First-principles data

TiO₂(101) (anatase, clean surface), ordered monolayer of the amine C6H7N (R-NH2 → RNH2*, R = phenyl), areal density 2.58 nm⁻², 1-molecule supercell; rev-vdW-DF2; average number of molecule–surface bonds: 1 per molecule; N_ads–Ti_surf bond distance: 2.36 Å
clean tantalum (110) surface, ordered monolayer of the phosphonic acid C6H7O3P (R-PO(OH)2 → RPO3H* + ½ H2, R = phenyl), areal density 5.21 nm⁻², 2-molecule supercell; rev-vdW-DF2 (remark: a proton has passed between the heads, so the equation gives their average form); average number of molecule–surface bonds: 3 per molecule; mean bond length between adsorbate O and surface Ta: 2.23 Å